Calculated properties

At the RPBE on rescaled r2SCAN geometries (VASP) level, Ca on Al's site at the intrinsic stacking fault on (111) in Al (Fm-3m) (relative to its site in the bulk) (remark: not checked against measurements) shows a relative energy of the site with local hexagonal stacking at a distance of 1.2 Å from the middle of the fault of -0.214 eV and an E_seg (cubic stacking, 3.5 Å from the fault midplane) of -0.118 eV.
According to B2GP-PLYP-D3(BJ)//ωB97X-D3(BJ), gaseous InEt2(hmds) (name: (bis(trimethylsilyl)amido)diethylindium (INCA-1)) (remark: not checked against measurements) has a vertical ionization energy of 7.93 eV, an adiabatic ionization energy of 7.44 eV, an AEA of 0.60 eV and an E(neutral) − E(anion) at the anion's equilibrium geometry of 1.58 eV.
At the rev-vdW-DF2 level, ring fragment cyclo[C(C(CH2)(CH3))CHCHC(CH3)CHCH] adsorbed on the Ru(10-15) facet shows a shortest C–Ru bond length between adsorbate and surface of 2.12 Å and a maximum C–C bond distance in the adsorbate of 1.51 Å.
According to ωB97M-V/SMD//B3LYP-D4 with no outer waters, the [Au(NO3)(H2O)] species in an aqueous medium (linear, singlet, ligand bound by 1 O; ligand, in any protonation state: nitrate) has an IAO partial charge of Au of 0.59 e, a NO3 ligand group charge from intrinsic atomic orbital analysis of -0.77 e, an IAO-derived charge of the aquo ligand of 0.19 e and an IAO charge on the most positive H of 0.455 e.